Computed values

## Nb14WFe (P4/mmm)
r2SCAN results
plasma frequency ωp: 6.72 eV
vF,rms: 5.28 ×10⁵ m/s
bulk resistivity × electron mean free path: 6.23 ×10⁻¹⁶ Ω m²
minimum plasma frequency: 6.64 eV
ħω_p (max): 6.75 eV
resistivity scaling figure of merit ρλ for the best axis: 6.16 ×10⁻¹⁶ Ω m²

## HfMnB4 (Cmmm)
r2SCAN results
formation enthalpy: -0.67 eV per atom

## Sc2NiPt2Cu (Ibam)
r2SCAN results
ε2^inter(0.5 eV): 49
ε2^inter(0.75 eV): 64
ε2^inter(1 eV): 39
ε2^inter(1.25 eV): 30
ε2^inter(1.5 eV): 28
ε2^inter(2 eV): 27

## Hf2ZrRh (P4/mmm)
r2SCAN results
N_5d(EF) of Hf in states/(eV·Hf atom): 0.87
N_4d(EF) of Zr in states/(eV·Zr atom): 0.64
N_4d(EF) of Rh in states/(eV·Rh atom): 0.58

## Ca2MnPt7P3 (I-4m2)
r2SCAN results
magnetization M: 0.37 μB/atom

## RuB4 (Pmmn)
r2SCAN results
ε2^inter(0.5 eV): 5.9
ε2^inter(0.75 eV): 3.1
ε2^inter(1 eV): 2.5
ε2^inter(1.25 eV): 3.2
ε2^inter(1.5 eV): 3.5
ε2^inter(2 eV): 8.0

## RuAl3 (P42/mnm)
r2SCAN results
ratio of bulk modulus to shear modulus: 1.68
longitudinal sound velocity: 7.10 km/s
speed of sound (transverse waves): 4.09 km/s
average sound velocity: 4.54 km/s
Debye temperature θD: 523 K
amorphous limit of the lattice thermal conductivity: 1.3 W m⁻¹ K⁻¹

## MgMnCl4 (R-3m)
r2SCAN+U+rVV10 shifted to the HSE06 gap results
refractive index perpendicular to the c axis at 589 nm: 1.80
refractive index along the c axis at 589 nm: 1.76